Calculated properties

Crystal & Symmetry & Theory & Result \\
\hline
HfZrSnO6 & P-31c & r²SCAN+rVV10 & V/N 12.3 Å3/atom \\
Ru2VO4F2 & P42/mnm & r²SCAN+U & magnetization M 0.11 μ_B/atom \\